Simulation summary

CoMnP in P-62m, +1.5% uniaxial strain along [1-100]
functional: DFT-PBEsol
mean strain normal to the load axis: -0.439 %

TiNb2MoN4 in P-3m1
functional: AM05
density of states within about 0.2 eV of the Fermi energy: 0.406 states/eV per atom

SnMoS4 in P-6m2
functional: PBE+D3(BJ)
V/N: 19.4 A^3/atom

LaCo3Si2 in P6/mmm
functional: WC
V/N: 14.1 A^3/atom